{"formula": "S-phase Al2CuMg", "xc": "r²SCAN+D3(BJ)", "average DOS within approximately ±0.4 eV of the Fermi level [states/eV per atom]": 0.254}
{"formula": "ZrHfSe3Te", "sg": "Pm", "case": "isolated sheet, 1 layer", "xc": "PBEsol", "theoretical energy gap [eV]": 0.00}
{"formula": "CuCoCr(100) surface", "sg": "Imm2", "case": "6.2 Å film", "xc": "optB88-vdW", "remark": "doubtful", "average DOS within approximately ±0.2 eV of the Fermi level [states/eV per atom]": 1.112}
{"formula": "Pt3FeNi4", "sg": "I4/mmm", "xc": "PBEsol", "theoretical energy gap [eV]": 0.00}